First-principles data

1. amorphous In-Ga-Zn oxide (In:Ga:Zn = 3:2:1), In atom (bonded to 6 O; 3.44 Å from the defect) at an O vacancy with one H 6.8 Å away (charge +1; as H on metal; the missing O was bonded to 2 In, 1 Ga and 1 Zn; the metals nearest to the vacant site are Zn at 1.9 Å, In at 1.9 Å, Ga at 2.3 Å, In at 2.5 Å and In at 3.4 Å): r2SCAN (remark: such values missed their lab check, which had only other elements; a learned potential made the glass; includes a lasting rearrangement of the glass) indium-115 quadrupolar coupling C_Q 188 MHz, asymmetry ηQ of the quadrupole coupling tensor 0.50
2. amorphous In-Ga mixed oxide with a molar In-to-Ga ratio of 3:1, In atom (neighbours O at 2.11, 2.14, 2.15, 2.20, 2.24 and 2.30 Å; nearest metal Ga at 2.96 Å; 3.69 Å from the defect) at interstitial H (charge +1; as a hydroxyl; nearest metals In at 2.7 Å, In at 2.7 Å, In at 2.8 Å, In at 2.9 Å and In at 3.0 Å): LAK on r2SCAN geometries (remark: such values missed their lab check, which had only other elements; a learned potential made the glass; includes a lasting rearrangement of the glass) indium-115 quadrupolar coupling C_Q 174 MHz, asymmetry ηQ of the quadrupole coupling tensor 0.22
3. amorphous In-Zn oxide (In:Zn = 1:3), In atom (bonded to 5 O; 2.91 Å from the defect) at interstitial H (charge +1; as a hydroxyl; nearest metals Zn at 2.3 Å, Zn at 2.5 Å, In at 2.6 Å, In at 2.9 Å and Zn at 2.9 Å): LAK on r2SCAN geometries (remark: such values missed their lab check, which had only other elements; a learned potential made the glass; includes a lasting rearrangement of the glass) indium-115 quadrupolar coupling C_Q 241 MHz
4. amorphous In-Zn oxide (In:Zn = 2:1), In atom (bonded to 6 O; 3.95 Å from the defect) at an O vacancy holding one H (charge +1; as H on metal; the missing O was bonded to 3 In and 1 Zn; nearest metals Zn at 2.0 Å, In at 2.1 Å, In at 2.2 Å, In at 2.8 Å and In at 3.5 Å): r2SCAN (remark: such values missed their lab check, which had only other elements; a learned potential made the glass) indium-115 quadrupolar coupling C_Q 185 MHz, asymmetry ηQ of the quadrupole coupling tensor 0.63
5. amorphous In-Ga mixed oxide with a molar In-to-Ga ratio of 2:1, In atom (bonded to 6 O; 3.24 Å from the defect) at an O vacancy holding one H (charge +1; as H on metal; the missing O was bonded to 2 In and 1 Ga; nearest metals In at 1.9 Å, Ga at 2.0 Å, In at 2.5 Å, In at 3.4 Å and In at 3.4 Å): r2SCAN (remark: such values missed their lab check, which had only other elements; a learned potential made the glass) indium-115 quadrupolar coupling C_Q -56 MHz, asymmetry ηQ of the quadrupole coupling tensor 0.71
6. amorphous multicomponent oxide with In, Ga and Zn cations in a mole ratio of 5:1:3, In atom (bonded to 6 O; 2.62 Å from the defect) at interstitial H (charge -1; as a hydroxyl; nearest metals Zn at 2.6 Å, In at 2.6 Å, Ga at 2.6 Å, Zn at 2.6 Å and Ga at 2.7 Å): r2SCAN (remark: such values missed their lab check, which had only other elements; a learned potential made the glass; it may ionize in a larger cell; metals trap two of the electrons, and in HSE06 such forms are almost never as stable as charge +1; includes a lasting rearrangement of the glass) indium-115 quadrupolar coupling C_Q 160 MHz, asymmetry ηQ of the quadrupole coupling tensor 0.89
7. amorphous In-Zn mixed oxide with a molar In-to-Zn ratio of 1:5, In atom (bonded to 5 O at 2.13 to 2.23 Å), defect-free, melt-quenched sample 4: LAK on r2SCAN geometries (remark: such values missed their lab check, which had only other elements; a learned potential made the glass; the sign means little, as η is near 1) indium-115 quadrupolar coupling C_Q 127 MHz
8. amorphous In-Zn oxide (In:Zn = 5:1), In atom (bonded to 7 O; to 6 O without the defect; 3.19 Å from the defect) at an O vacancy with one H 3.7 Å away (charge -1; as H on metal; the missing O was bonded to 3 In; the metals nearest to the vacant site are In at 1.9 Å, In at 2.0 Å, In at 2.4 Å, In at 2.7 Å and Zn at 4.0 Å): HSE06 on r2SCAN geometries (remark: such values missed their lab check, which had only other elements; a learned potential made the glass; the structure isn't a minimum in HSE06; it may ionize in a larger cell; metals trap two of the electrons, and in HSE06 such forms are almost never as stable as charge +1) indium-115 quadrupolar coupling C_Q 222 MHz